DFT results

CuAl2 (I4/mcm), Cl migration by the interstitial mechanism; RPBE on rescaled r2SCAN geometries (remark: not checked against measurements); migration barrier for diffusion along [001] (without zero-point energy): 0.82 eV; migration barrier for diffusion along [001] (with zero-point energy from r2SCAN): 0.80 eV